Calculations on ZnHg₂SeTe₂ (P3m1) (under an applied pressure of 4 GPa) with DFT (r2SCAN) yield a lattice constant a of 4.312 angstrom, a unit-cell parameter c of 10.78 angstrom, a volumetric mass density of 7.662 g/cc, an average nearest-neighbor distance of 2.624 angstrom, a minimum first-shell coordination distance d_min of Hg of 2.606 angstrom and a distance from Hg to its farthest first-shell neighbor of 2.744 angstrom.

Calculations on Ga₃InN₄ (Pmm2) with DFT (r2SCAN) yield a lattice constant a of 3.261 angstrom, a b-axis lattice constant of 6.561 angstrom, a unit-cell parameter c of 4.632 angstrom, a volumetric mass density of 6.367 g/cc and an average nearest-neighbor distance of 1.975 angstrom.

Calculations on Sn₆S₅ (C2/m) with DFT (r2SCAN) yield a lattice constant a of 7.063 angstrom, a b-axis lattice constant of 12.85 angstrom, a unit-cell parameter c of 6.586 angstrom, a volumetric mass density of 5.243 g/cc, an average nearest-neighbor distance of 2.663 angstrom and a β (conventional cell) of 112.4 degrees.

With hybrid DFT (HSE06), we obtain for Ca₄N₂Se (Cmcm) (under an applied pressure of 10 GPa) a lattice constant a of 3.592 angstrom, a b-axis lattice constant of 11.77 angstrom, a unit-cell parameter c of 11.69 angstrom, a volumetric mass density of 3.594 g/cc, an average nearest-neighbor distance of 2.399 angstrom and a minimum first-shell coordination distance d_min of N of 2.291 angstrom.